Calculated properties

| Formula | Case | Theory | Remark | Result |
|---|---|---|---|---|
| bare α-quartz SiO2(0001), closed by siloxane bridges | reaction GaMe3 → GaMe2* + Me* (dissociative adsorption), 1.44 nm² cell | r2SCAN+rVV10 | - | zero-point correction to the barrier height measured from the adsorbed reactants 0.05 eV; zero-point energy correction to the transition-state energy relative to the separated reactants 0.11 eV; ZPE correction to E_ads (before reaction) 0.06 eV |
| otherwise clean AlN(10-10) | reaction Ga(CH3)3(g) + NH2* → NH(Ga(CH3)2)* + CH4(g) (exchange with a surface group; the two bonds swap partners) at a surface Al atom, a neighbouring N bears H, 1.23 nm² cell | r2SCAN+rVV10 | other bonds change too; the reference surface relaxed to a lower form; the surface rearranged as it relaxed | ΔZPE of the activation barrier (from an intermediate) -0.14 eV; zero-point energy correction to the transition-state energy relative to the separated reactants -0.09 eV; zero-point energy correction to the reaction energy from the separated reactants to the separated products -0.04 eV |
| bare GaAs(111)A-(2×2) | reaction AsH2C(CH3)3(g) → AsHC(CH3)3* + H* (dissociative adsorption; AsHC(CH3)3 goes to the Ga atom and H to the As atom) at two bonded surface atoms (bare Ga and bare As), 1.66 nm² cell | r2SCAN+rVV10 | - | ΔZPE‡ (transition state minus adsorbed state) -0.10 eV; zero-point energy correction to the transition-state energy relative to the separated reactants -0.09 eV; ΔZPE_ads before reaction 0.01 eV; zero-point vibrational contribution to the energy of reaction, with the separated reactants as the zero of energy and the product as the final state -0.01 eV |
| bare TiC(100) surface | etch step CCl4(g) → CCl3 (on 2 Ti) + Cl (on 1 Ti), where the CCl3 is held only through its Cl, with no bond from its C to the surface (CCl4 breaking its C-Cl bond), 1.21 nm² cell | r2SCAN+rVV10 | - | zero-point energy correction to the activation barrier, relative to the adsorbed state -0.04 eV; zero-point energy correction to the transition-state energy, relative to the separated reactants -0.03 eV; zero-point energy correction to the pre-reaction adsorption energy 0.02 eV; difference in zero-point vibrational energy between the product and the separated reactants -0.02 eV |
| otherwise clean (10-10)-oriented GaN surface | reaction N2H4(g) + Cl* → N2H3* + HCl(g) (exchange with a surface group; the molecule's H atom bonds to the surface group's Cl atom, and the rest of the molecule stays on the surface) at a surface Ga atom, a neighbouring N bears H, 1.32 nm² cell | r2SCAN+rVV10 | the saddle covers only part of the step; the saddle may be that of another motion | ΔZPE‡ (transition state minus adsorbed state) -0.04 eV; zero-point energy correction to the transition-state energy relative to the separated reactants 0.04 eV |
| β-Si3N4(0001) terminated with 6.0 NH2 and 6.0 NH groups per nm² | reaction N-H* + V(NMe2)4 → N-V(NMe2)3* + HNMe2 (first ligand exchange), 1.50 nm² cell | r2SCAN+rVV10 | - | ΔZPE‡ (transition state minus adsorbed state) -0.09 eV; zero-point energy correction to the transition-state energy relative to the separated reactants -0.08 eV; ΔZPE_ads before reaction 0.01 eV; zero-point energy correction to the reaction energy from the separated reactants to the separated products -0.01 eV |
| fluorinated wurtzite ZnO(10-10) with 11.9 F/nm² | ligand transfer F* + AlF(CH3)2 → CH3* + AlF2(CH3), which hands CH3 to a top Zn atom (originally bonded to 4 F and 1 O), 1.34 nm² cell | r2SCAN+rVV10 | the surface is metastable, as it has a lower form | zero-point energy correction to the activation barrier, relative to the adsorbed state 0.00 eV; zero-point energy correction to the transition-state energy, relative to the separated reactants 0.05 eV; zero-point energy correction to the pre-reaction adsorption energy 0.05 eV; zero-point energy correction to the reaction energy, from separated reactants to separated products 0.00 eV |
| bare zinc-blende ZnS(110) | etch step CCl4(g) → CCl3 (near the surface, with no covalent bond to it) + Cl (on 1 Zn), where the CCl3 is held as a cation (CCl4 breaking its C-Cl bond), 1.22 nm² cell | r2SCAN+rVV10 | the saddle may be that of another motion | zero-point energy correction to the activation barrier, relative to the adsorbed state -0.01 eV; zero-point energy correction to the transition-state energy, relative to the separated reactants 0.01 eV |
| Ge(100)-2×1 with the dangling bond of every dimer atom saturated by one H | etch step (*Ge)2(*GeH)Ge(OH) + H2O(g) → (*Ge)2Ge(OH)2 + *GeH2 (H2O breaking the Ge-Ge dimer bond), 1.28 nm² cell | r2SCAN+rVV10 | - | ΔZPE‡ (relative to the adsorbed state) -0.01 eV; ZPE correction to the transition-state energy relative to the separated reactants 0.06 eV; ZPE correction to E_ads (before reaction) 0.08 eV; zero-point energy difference, product minus isolated reactants -0.01 eV |
| otherwise H-terminated diamond (111) surface | reaction H2O(g) → OH* + H* (dissociative adsorption) at two neighbouring top atoms (bare C and bare C), 0.88 nm² cell | r2SCAN+rVV10 | a structure isn't fully relaxed | ΔZPE‡ (transition state minus adsorbed state) -0.07 eV |
| TiN(111), with a full layer of NH in the places of the next N | reaction N-H* + Zr(NMe2)4 → N-Zr(NMe2)3* + HNMe2 (first ligand exchange), 0.93 nm² cell | r2SCAN+rVV10 | crowded by its periodic images | ΔZPE‡ (transition state minus adsorbed state) -0.05 eV; zero-point energy correction to the transition-state energy relative to the separated reactants -0.04 eV |
| chlorinated α-Al2O3(0001) surface with 5.1 terminal Cl/nm² and 5.1 bridging OH/nm² | etch step *AlCl + HF(g) → *AlCl-F + H (on 1 O) (HF splitting its H-F bond), 1.37 nm² cell | r2SCAN+rVV10 | the saddle may be that of another motion | ΔZPE‡ (relative to the adsorbed state) -0.01 eV; ZPE correction to the transition-state energy relative to the separated reactants 0.05 eV |